Computed values

HSE06 + SOC gives CB electrons in rhombohedral BBe2F2O3Rb [R-3c, rhombohedral] a (PF/τ)_max (300 K) of 3.1 ×10¹⁰ W/(m K² s), a (PF/τ)_max (600 K) of 9.5 ×10¹⁰ W/(m K² s) and a (PF/τ)_max (900 K) of 17 ×10¹⁰ W/(m K² s). r²SCAN+rVV10 predicts that tetragonal AuCl3Cs perovskite has an average on-site harmonic force constant for cesium of 18 N/m, an average on-site harmonic force constant for gold of 198 N/m and an average on-site harmonic force constant for chlorine of 74 N/m. r²SCAN + SOC gives Cu2HfSe3 [C2/m] (remark: The undoped crystal's own electrons and holes change the coefficient by 10 μV/K or more up to 10¹⁸ per cm³ at 600 K and up to 10¹⁹ at 900 K, and the second set's often at heavier doping and lower temperature too. Those values, of which some even have their sign reversed, hang on the gap, and on giving electrons and holes the same relaxation time. r2SCAN usually makes a gap too narrow. HSE06 gives these bands a gap of 1.21 eV) an undoped electrical conductivity over relaxation time along the best-conducting direction at 600 K of 0.017 ×10¹⁸ per Ω m s, an undoped electrical conductivity over relaxation time along the best-conducting direction at 900 K of 0.31 ×10¹⁸ per Ω m s, an undoped conductivity-to-relaxation-time ratio in the second most conductive principal direction at 600 K of 0.0039 ×10¹⁸ per Ω m s, an undoped conductivity-to-relaxation-time ratio in the second most conductive principal direction at 900 K of 0.072 ×10¹⁸ per Ω m s, a smallest principal value of intrinsic σ/τ at 600 K of 0.0017 ×10¹⁸ per Ω m s and a smallest principal value of intrinsic σ/τ at 900 K of 0.030 ×10¹⁸ per Ω m s. r2SCAN meta-GGA gives CaMgIn4S8 [R3m] (at 300 K) a cubic-to-harmonic force ratio in percent at classical thermal displacements of 20, a percentage contribution of four-phonon processes to the scattering of heat-carrying phonons of 8 and a coherence contribution to lattice thermal conductivity in percent of 15. r2SCAN meta-GGA gives half-Heusler PtSbSc (T = 600 K) a frequency below which phonons contribute 50% of κ_L of 53 cm^-1 and a frequency below which phonons contribute 90% of κ_L of 100 cm^-1. HSE06 + SOC predicts that p-type conduction in trigonal F6MgPd [P-31c, trigonal] (remark: The holes are so heavy that they may hop rather than move in bands, which the calculation assumes) has a (PF/τ)_max (300 K) of 19 ×10¹⁰ W/(m K² s), a (PF/τ)_max (600 K) of 22 ×10¹⁰ W/(m K² s) and a (PF/τ)_max (900 K) of 20 ×10¹⁰ W/(m K² s). r²SCAN+rVV10 predicts that monoclinic Al2BaS6Sn [C2/c, monoclinic] (T = 600 K) has a frequency below which phonons contribute 50% of κ_L of 36 cm^-1 and a frequency below which phonons contribute 90% of κ_L of 150 cm^-1. r2SCAN meta-GGA predicts that monoclinic F5YZn [C2/c, monoclinic] has a √⟨u²⟩ per Cartesian component for Y at 0 K of 0.037 Å, a √⟨u²⟩ per Cartesian component for Zn at 0 K of 0.041 Å and a √⟨u²⟩ per Cartesian component for F at 0 K of 0.070 Å.